Simulation summary

According to TASK, monoclinic MnGeSe4 [P2/m] has a net spin moment of 0.5 μB per atom.
At the PET-OMat-S (machine-learned potential) level, hexagonal Ag5Se [P-62m] shows a formation energy from the elements of 0.0 eV atom⁻¹.